r²SCAN+rVV10 predicts that Sn4Sb2AsSe (Fmm2) has a mean energy of the filled selenium 4p states measured from the Fermi level of -3.21 eV.
DFT (r2SCAN) gives La2Mg4RhIr (Amm2) an ωp of 3.12 eV, an RMS Fermi velocity of 3.61 ×10⁵ m/s, an interconnect figure of merit ρλ of 20.1 ×10⁻¹⁶ Ω m², a lowest plasma frequency ωp of 2.14 eV, a largest intraband plasma frequency of 3.79 eV and a ρ0λ along the best axis of 13.9 ×10⁻¹⁶ Ω m².